DFT results

When the reaction PH3(g) + Cl* → PH2* + HCl(g) (exchange with a surface group; the two bonds swap partners) at a surface Si atom on Cl-covered Si(110) (1.25 nm² cell) is calculated with transition-state theory on ωB97M-V//r2SCAN+rVV10 with a CCSD(T) cluster correction (remark: not checked against measurements; includes the strain of a crowded layer), the log10 of the rate of crossing the barrier in s⁻¹ (from the gas at 1 Torr, per free site, 400 °C) is -23.0, the log10 of the rate of crossing the barrier in s⁻¹ (from the gas at 1 Torr, per free site, 600 °C) is -17.3, the log10 of the rate of crossing the barrier in s⁻¹ (from the gas at 1 Torr, per free site, 800 °C) is -13.7 and the log10 of the rate of crossing the barrier in s⁻¹ (from the gas at 1 Torr, per free site, 1000 °C) is -11.2.

When the reactant complex of the gas-phase oxidative addition RhCp(CO) + SiH2Cl2 → Rh(SiH2Cl)CpCl(CO) (calculated as a singlet) is calculated with ωB97M-V//ωB97X-D3(BJ) (remark: not checked against measurements), the enthalpy at 298 K relative to the separated reactants is -72.6 kJ/mol.

When Gd,F-codoped polar orthorhombic ZrO2 (Pca2₁) with Gd on 3.12% of cation sites and F on 1.56% of anion sites (zero stress, single Zr31GdO63F SQS, single domain, axis 1 ∥ long axis, axis 3 ∥ P (fluorite reference)) is calculated with HSE06 (remark: not checked against measurements), the piezoelectric constant d33 is -1.6 pm/V, the piezoelectric constant d31 is -4.4 pm/V, the piezoelectric constant d32 is -2.5 pm/V, the piezoelectric constant d15 is -4.1 pm/V, the piezoelectric constant d24 is 7.3 pm/V and the piezoelectric constant d33,f of a clamped film (along c) is -3.57 pm/V.

We ran scalar-relativistic r2SCAN on an isolated system of one neutral carbon atom and one neutral thallium atom (lowest electronic state identified) and found that its energy of the next electron configuration found above the lowest (0.5 Å apart) is 0.52 eV, its energy of the next electron configuration found above the lowest (1.5 Å apart) is 0.89 eV, its energy of the next electron configuration found above the lowest (1.6 Å apart) is 0.32 eV and its energy of the next electron configuration found above the lowest (1.8 Å apart) is 0.59 eV.

We ran PBEsol on HSE06 geometries on the Co_i defect in GaN (charge +1, spin 1, about C3v symmetry, nucleus: Co with 6 N at 2.13 to 2.41 Å and 6 Ga at 2.26 to 2.56 Å, part of the defect and with the most spin) (remark: transition-metal guests' couplings missed their lab check; the orbital term is left out, and may be large) and found that its isotropic ⁵⁹Co hyperfine coupling a is -127 MHz and its axial ⁵⁹Co hyperfine coupling b (A∥ = a + 2b) is -15.9 MHz.

When slip along [010] on the (101) plane of TiSi (Pnma) (sheared between atomic layers spaced 1.02 Å, unit-cell edges in the order b < c < a) is calculated with r2SCAN, the slip vector length is 3.631 Å.

When the reaction O-H* + Mo(NtBu)2(NMe2)2 → O-Mo(NtBu)(NHtBu)(NMe2)2* (Mo(NtBu)2(NMe2)2 = bis(tert-butylimido)bis(dimethylamido)molybdenum) on m-ZrO2(-111) hydroxylated with 4.5 bridging OH nm⁻² (surface cell area 1.33 nm²) is calculated with r2SCAN+rVV10, the H-N distance at the transition state (a bond that the reaction forms) is 1.15 Å, the Mo-O distance at the transition state (a bond that the reaction forms) is 2.20 Å, the O-H distance at the transition state (a bond that the reaction breaks) is 1.38 Å and the lower bound on the transition state's imaginary frequency is 122 cm-1.

When gas-phase bond cleavage in C2H5I⁺ yielding neutral H and a rearranged isomer of CH2ICH2⁺ (parent molecule: iodoethane) is calculated with ωB97M-V//ωB97X-D3(BJ) (remark: not checked against measurements), the dissociation energy at 0 K is 2.26 eV.